r²SCAN+rVV10 gives Cs2TcCl5F in I4mm an electric field gradient V$_{zz}$ at Cs of 3.50 ×10²¹ V/m², a Cs quadrupolar asymmetry parameter η$_{Q}$ of 0.04, a size of the Cs NMR quadrupolar coupling C$_{Q}$ of 0.290 MHz, a highest Cs NQR frequency of 0.062 MHz, an electric field gradient V$_{zz}$ at Tc of -3.90 ×10²¹ V/m² and a Tc quadrupolar asymmetry parameter η$_{Q}$ of 0.00.

HSE06 gives AgGa4S7 in Pmn21 a maximum absolute local magnetic moment on S (atomic-sphere integration) of 0.24 μ_B.